DFT results

At the r2SCAN+D4 level, Ir2AlGaTe8 in P2 shows an elastic shear modulus of 27 GPa and a Young modulus of 69 GPa.

According to r²SCAN, Ni12ZrHf11 in Imm2 has a formation energy from the elements of -0.5 eV/atom.

According to r²SCAN, Al16LiTe8S16 in Cm has a crystallographic density D_x of 3.15 g/cm³, a signed distance to the hull of all other phases (positive above) of 44 meV/atom and an E_coh per atom of 4.04 eV/atom.

According to r²SCAN, a neutral missing Se atom in Sc3K3PoSe5 in P-62m has a change in net spin moment caused by a single vacancy of 0.87 Bohr magnetons.

According to r²SCAN, ScBeZnMgNaSe5 in P1 has an elastic shear modulus of 32 GPa and a Young modulus of 81 GPa.

According to r²SCAN, Ti6MnC3O6 in P-31m has a bulk modulus K of 146 GPa.

According to r²SCAN, Be2MgN2 in P-3m1 has an elastic shear modulus of 181 GPa and a Young modulus of 416 GPa.

According to r²SCAN, Bi15Ni27S16 in P1 has a site magnetic moment (max.) of 0.50 Bohr magnetons, a magnetisation μ_0M of 0.00 T, an abs(P(E_F)) of 0.00 % and a min(E_non-FM) − E_FM of -4 meV per magnetic atom.

According to r²SCAN, VPd2O6 in P42/mnm has a cell volume per atom of 10 A^3/atom.

At the HSE level, Ge3Ta4O16 in I-43m shows a formation energy from the elements of -2.4 eV/atom.

According to HSE06+D3, Cs6As2Se7 in P-1 has a calculated smallest direct gap of 1.84 eV and a crystallographic density D_x of 4.49 g/cm³.

According to r²SCAN, BeHgSiO4 in I-4 has a crystallographic density D_x of 6.12 g/cm³ and an E_coh per atom of 5.14 eV/atom.

According to r²SCAN, AgK7Si4O12 in Pm has a magnetic moment of 0.0 Bohr magnetons per atom.

At the r²SCAN level, a (001)-oriented SnTaTi6O surface in Pmn21 shows a surface energy of 1.9 J m-2.

At the r2SCAN+rVV10 level, GaInF6 in R-3 shows an effective mass of electrons of 0.51 mₑ.

At the r²SCAN level, Nb3BiLi4O12 in R3 shows a magnetic moment of 0.0 Bohr magnetons per atom.